First-principles data

We ran r²SCAN+rVV10 on the reaction [C6H5N]H* + Y(MeCp)3 → [C6H5N]Y(MeCp)2* + MeCpH (Y(MeCp)3 = tris(methylcyclopentadienyl)yttrium) at a full inhibitor layer of aniline (bound by aniline → C6H6N* + ½ H2; 2.7 per nm²) on bare W(110) (1.48 nm² cell) and found that its TS bond length of the reacting H–C pair is 1.25 angstrom, its TS bond length of the reacting Y–N pair is 3.45 angstrom, its TS bond length of the reacting N–H pair is 1.66 angstrom, its smallest of 5 reacting Y–C interatomic distances at the saddle point is 2.75 angstrom and its longest of 5 reacting Y–C distances in the TS geometry is 2.98 angstrom. We ran r²SCAN+rVV10 on the reaction O-H* + Ru(EtCp)2 → O-Ru(EtCp)* + EtCpH (Ru(EtCp)2 = bis(ethylcyclopentadienyl)ruthenium) at a full inhibitor layer of (dimethylamino)trimethylsilane (bound by SiMe3(NMe2) + H* → SiC3H9* + C2H7N; 3.1 per nm²), less one molecule per cell, on hydroxylated (-111) surface of monoclinic HfO2 with terminal and bridging OH coverages of 2.3 and 2.3 nm⁻², respectively (supercell area of 1.31 nm²) (remark: the reference layer relaxed to a lower form) and found that its TS bond length of the reacting H–C pair is 1.10 angstrom, its TS bond length of the reacting Ru–O pair is 2.67 angstrom, its TS bond length of the reacting O–H pair is 2.23 angstrom, its smallest of 5 reacting Ru–C interatomic distances at the saddle point is 2.15 angstrom and its longest of 5 reacting Ru–C distances in the TS geometry is 2.59 angstrom.